DFT results

With RPBE//rev-vdW-DF2, we obtain for N2(ads) on Mo(110) with an initial acetylacetonate coverage of 2.3 per nm² (1.75 nm² cell, acac: acetylacetonate) (remark: the same calculation in rev-vdW-DF2 missed its lab check on clean surfaces; the layer rearranges into a higher form than its reference, and a lower one may exist; the layer has a lower arrangement that the search missed) an adsorbate binding energy (negative = attractive) of -0.28 eV.
Calculations on an O atom (bonded to 3 Ga; 3.11 Å from the defect) at an O vacancy holding two H (charge +2; as one H on metal and a hydroxyl; the missing O was bonded to 2 Ga and 2 Zn; nearest metals Ga at 1.7 Å, Ga at 2.3 Å, Zn at 2.4 Å, Zn at 2.5 Å and Ga at 3.5 Å) in a-GaZnO (Ga:Zn = 2:1) with r²SCAN (remark: such values missed their lab check; a learned potential made the glass; the sign means little, as η is near 1) yield a NQCC C_Q for ¹⁷O of 3.92 MHz and a quadrupolar asymmetry parameter η_Q of 0.94.